First-principles data

Within r2SCAN meta-GGA, AgCrTe2 (R-3m, rhombohedral) is found to have a magnetic moment of 0.8 μB per atom.